First-principles data

| Formula | Space group | System | Functional | Remark | WF [eV] |
|---|---|---|---|---|---|
| monoclinic niobium vanadium carbide (Nb4VC5) | C2/m | (110)-oriented surface, 8.8 Å film | r²SCAN+SOC | - | 3.5 |
| PtCu | I41/amd | (001) surface, 15.2 Å film | PBEsol | - | 5.5 |
| orthorhombic scandium tungsten bismuth oxide (Sc2WBiO8) | Cmmm | (010)-oriented surface, 10.3 Å film | PBEsol | - | 6.0 |
| Sr-Zr-Pt compound SrZrPt2 | - | film, in (110) orientation,, about 10 Å thick (on the ordered crystal's own axes) | HSE06 | - | 3.0 |
| orthorhombic V-Pt compound V2Pt | Fmmm | (001)-oriented surface, 17.6 Å film | LDA | - | 5.1 |
| tetragonal La-Ag-Zn compound La5AgZn4 | P4/mmm | (110)-oriented surface, 10.5 Å film | PBEsol | doubtful: the cells may differ in a second way, such as a distortion that only some of them made, so their differences needn't come from the stated change | 2.9 |
| Rb2WBr6 | Fm-3m | (111) surface, 6.0 Å film | r²SCAN+SOC | - | 4.3 |
| orthorhombic tantalum nickel phosphide (TaNiP) | Pnma | (010)-oriented surface, 7.1 Å film | LDA | - | 4.8 |
| tetragonal NbTi2CN2 | I4/mmm | (001)-oriented surface, 12.8 Å film | r²SCAN | - | 3.0 |
| rhombohedral Ag-Al compound Ag3Al4 | R-3m | (0001)-oriented surface, 15.2 Å film | r²SCAN | - | 4.7 |
| tetragonal Hf-Ti-Al compound HfTi2Al4 | I4/mmm | (101)-oriented surface, 8.3 Å film | HISS | - | 4.5 |
| orthorhombic V-Pd compound V2Pd3 | Cmcm | (100)-oriented surface, 13.5 Å film | r²SCAN | - | 4.5 |
| Ti6CoS2 | P-62m | (10-10) surface, 11.6 Å film | PBEsol | - | 3.7 |
| iron disilicide | - | film, in (110) orientation,, about 8 Å thick, with Cr for the outermost Fe | PBEsol | doubtful | 4.2 |
| monoclinic lanthanum platinum germanide (LaPtGe3) | P2/m | (110)-oriented surface, 12.0 Å film | OFR2 | - | 3.7 |
| tetragonal titanium nickel phosphide (TiNi4P2) | P42/mnm | (001)-oriented surface, 5.3 Å film | r²SCAN | - | 4.6 |
| orthorhombic manganese rhodium phosphide (MnRhP) | Pnma | (010)-oriented surface, 5.4 Å film | r²SCAN | doubtful | 4.5 |
| MgPd2Zn | P4/mmm | (110) surface, 8.3 Å film | LDA | - | 4.1 |
| rhombohedral lanthanum yttrium sulfide (LaYS2) | R-3m | (11-20)-oriented surface, 7.9 Å film | r²SCAN | - | 2.4 |
| monoclinic ordered InAs0.25Sb0.75 | C2/m | (010)-oriented surface, 8.3 Å film | HSE06 | - | 4.7 |
| Bi2Sb2Se3Te3 | - | neutral Bi-on-Te antisite (3-fold site) in a sheet, 20-atom cell | PBEsol | doubtful | 4.9 |
| W2MoCo3 | Pmm2 | (110) surface, 6.4 Å film | AM05 | - | 4.5 |
| monoclinic Sn3AsTe2 | C2/m | (001)-oriented surface, 6.6 Å film | r²SCAN | - | 4.7 |
| hexagonal zirconium rhodium germanide (ZrRh3Ge2) | P63/mmc | (10-10)-oriented surface, 7.3 Å film | HSE06 | - | 4.7 |
| Nb4AlB | P4/mcc | (101) surface, 5.8 Å film | r²SCAN | - | 3.8 |
| B8 aluminum monophosphide | - | (10-10)-oriented surface, 9.3 Å film | MGGAC | - | 6.3 |
| Hf6GaBi2 | P-62m | (10-10) surface, 13.1 Å film | PBEsol | - | 3.9 |
| tetragonal Mo-Ru-Cu compound Mo2RuCu | P4mm | (110)-oriented surface, 9.0 Å film | LDA | - | 5.1 |
| Zr4Ta2C5 | C2/m | (010) surface, 9.7 Å film | r²SCAN+D3(BJ)-ATM | - | 3.2 |
| tetragonal Ta-Rh-Ni compound TaRh2Ni | I4/mmm | (100)-oriented surface, 3.9 Å film | mBEEF | - | 4.6 |
| Mg3La3Ir2Au | P-62m | (10-10) surface, 13.1 Å film | HISS | - | 2.4 |
| tetragonal ruthenium monoboride | I41md | (110)-oriented surface, 9.0 Å film | PBEsol | - | 4.4 |